Nb on Hf's site near the interface of monoclinic HfO2(001) on amorphous SiO2, m-HfO₂, 1.0 Å from interface 2, 7×O coordination / r2SCAN (remark: one site in one model; the same calculation in HSE06 missed its lab check) / trap level E_t(+1/0) above E_V of monoclinic HfO₂ 3.48 eV / trap level E_t(0/-1) above E_V of monoclinic HfO₂ 4.34 eV